First-principles data

According to r²SCAN+rVV10, the reaction NH3(g) + CH3* → NH2* + CH4(g) (exchange with a surface group; the molecule's H atom bonds to the surface group's C atom, and the rest of the molecule stays on the surface) at a surface Ga atom on Al0.25Ga0.75N (10-10) surface, otherwise clean (a neighbouring N bears H, 1.29 nm² cell) (remark: one random arrangement of the alloy; the saddle covers only a later part of the step) has a zero-point vibrational energy (ZPVE) correction to the barrier height, measured from the adsorbed state of -0.15 eV and a ZPE correction to the transition state energy, referenced to the separated reactants of -0.02 eV.